Computed values

When barium manganese phosphide (BaMnP) [P4/nmm] is calculated with MS2, the net spin moment is 0.6 μB/atom.
We ran PET-OMat-S+D3(BJ) (machine-learned potential) on LiCd2GaSe3S [P1] and found that its transverse wave speed cT in a polycrystalline solid is 1.804 km s⁻¹ and its θD from elastic constants is 206.9 K.
When HgZnCdMgS₄ [Pmm2] is calculated with PBEsol+D3(BJ) (remark: without LO-TO splitting), the highest optical phonon frequency at Γ is 385 cm^-1.
When Ta₂Co₂Al intermetallic [P4/mbm] (+3% biaxial strain in the (001) plane) is calculated with r2SCAN, the a-axis lattice constant is 7.027 Å, the cell length c is 2.965 Å, the theoretical density is 11.49 g/cm3, the average distance from each atom to its closest neighbor is 2.548 Å, the min. Co–1NN distance is 2.494 Å and the maximum first-shell Co–neighbour separation r_max is 2.766 Å.